With MS-PBEl, we obtain for SnPb2TeO4Br2 (Amm2, no. 38) ((100) plane strained biaxially by -1.2%) a calculated minimum direct band gap of 1.770 eV.
Calculations on C18H12Cl4 (P-1, no. 2) with r2SCAN+rVV10 yield a ΔE_f of -0.06 eV/atom.
Calculations on Pt5Cu2Al7 (Cmmm, no. 65) with BEEF-vdW (remark: doubtful: it includes the strain energy of another functional's geometry) yield a ΔE_f of -0.72 eV/atom.
With HISS, we obtain for MgCrMn2B4 (Pmmm) a density of electronic states g(E) within roughly 0.2 eV on either side of the Fermi level of 0.188 states/eV per atom.
Calculations on InAl2P3 (Imm2, no. 44) (at the lattice parameters of InAl2As3) with HSE06@PBE yield a calculated minimum direct band gap of 2.138 eV.
With r²SCAN, we obtain for Mn2CoPd3 (Cmmm, no. 65) (at the lattice parameters of Mn2CoNi3) a net magnetization of 1.67 μB/atom.
Calculations on Co2O (P-31m, no. 162) with r²SCAN yield a net magnetization of 1.47 μB/atom.
Calculations on Sc4Ag2CuAl (R-3m) with PBEsol yield a C33 of 169.1 GPa, a C44 of 32.67 GPa, a ν_H of 0.327, a polycrystalline longitudinal sound velocity of 5.054 km/s, a transverse elastic wave velocity in the polycrystal of 2.560 km/s and a θ_D from elastic constants of 322.2 K.